Computed values

A (11-20) film of SrGeF (about 8 Å thick (on the ordered crystal's own axes), with Sn for the outermost Ge) was studied in hybrid DFT (HSE06), where its IP equals 3.75 eV. Within MACE-MPA-0 (machine-learned potential), neutral antisite Mg on the Ag sublattice (site 3 of 3) in monoclinic MgAg3 in C2/m (32-site supercell, μ_Ag at the Ag-rich limit) is found to have a defect formation energy of 0.52 eV. An As-on-Co substitution in L10 CoPt (substitution level 1/16) was studied in WC, where its DOS within ~0.4 eV of E_F equals 1.153 states/eV per atom, its spin polarisation near the Fermi level equals -60.22 % and its highest spin moment of any atom equals 1.947 μ_B. Within MACE-MPA-0 (machine-learned potential), a (100)-oriented tetragonal CoPt2 surface in I4/mmm (t_film = 4.0 Å) is found to have a surface formation energy of 2.13 J/m². Within DFT (r2SCAN), A15 Ta3Si in Pm-3n is found to have a B_0 of 208 GPa. a (101)-oriented tetragonal Ti2Ru3Al surface in P4/mmm (t_film = 8.6 Å) was studied in DFT (LDA), where its electron work function equals 3.87 eV. hexagonal YCuIn in P-62m was studied in optB88-vdW (remark: doubtful: it includes the strain energy of another functional's geometry), where its enthalpy of formation equals -0.44 eV per atom. ScNi2Ge2 in I4/mmm was studied in PBEsol+DMFT, where its long-time d-shell moment in the paramagnet (maximum over sites) equals 0.084 μ_B, its largest instantaneous d-shell magnetic moment equals 0.978 μ_B and its effective mass enhancement equals 1.196.